Simulation summary

Calculations on the (10-11) surface of α-Ti (P63/mmc) (6.6 Å film) with HSE06 (remark: doubtful: it includes the strain energy of another functional's geometry) yield a surface energy σ of 2.21 J/m^2. Measurements on Ti (P63/mmc) find a mean surface energy of 1.7 J/m².
With LDA, we obtain for GaCsSe₂ (100) (C2/c) (10.5 Å thick film) (remark: doubtful: it includes the strain energy of another functional's geometry) a surface energy σ of 0.24 J/m^2.
Calculations on the (010) surface of LiMgInO3 (Imm2) (4.3 Å film) with SCAN (remark: doubtful: it includes the strain energy of another functional's geometry) yield a surface energy σ of 1.05 J/m^2.
With MACE-MPA-0 (machine-learned potential), we obtain for HgCd₄SeTe₄ (010) (Cm) (9.1 Å thick film) a surface energy σ of 0.15 J/m^2.